Computed values

We ran r²SCAN on Ba2Ga3H3Pb [P3m1] and found that its mass per unit volume is 6.12 g/cm3, its formation energy with respect to competing phases is 16 meV per atom and its N(EF) is 0.00 per eV per atom.

When CaIrSn3 [I4mm] is calculated with PBE, the mass per unit volume is 7.57 g/cm3, the energy of cohesion is 4.13 eV atom⁻¹ and the N(EF) is 0.36 per eV per atom.

We ran r²SCAN on RhSc2 [I4/mcm] and found that its mass per unit volume is 5.34 g/cm3, its formation energy with respect to competing phases is 29 meV per atom, its energy of cohesion is 5.21 eV atom⁻¹ and its N(EF) is 0.99 per eV per atom.

We ran r²SCAN on K6MgSi8 [Pnnm] and found that its mass per unit volume is 1.71 g/cm3, its formation energy with respect to competing phases is 38 meV per atom and its energy of cohesion is 3.04 eV atom⁻¹.

When Ca5N10Sr2 [C2/m] is calculated with r²SCAN, the mass per unit volume is 3.39 g/cm3, the formation energy with respect to competing phases is 53 meV per atom, the energy of cohesion is 4.32 eV atom⁻¹ and the N(EF) is 0.30 per eV per atom.

We ran r²SCAN on CsInTe2 [I4/mcm] and found that its mass per unit volume is 5.15 g/cm3, its formation energy with respect to competing phases is 14 meV per atom and its energy of cohesion is 2.83 eV atom⁻¹.

When ClHTi [R-3m] is calculated with r2SCAN+rVV10, the mass per unit volume is 3.59 g/cm3, the formation energy with respect to competing phases is 58 meV per atom, the energy of cohesion is 4.02 eV atom⁻¹ and the N(EF) is 0.42 per eV per atom.

When AuLi2O2 [I4/mmm] is calculated with r²SCAN, the mass per unit volume is 7.86 g/cm3, the formation energy with respect to competing phases is 126 meV per atom, the energy of cohesion is 3.73 eV atom⁻¹ and the N(EF) is 0.35 per eV per atom.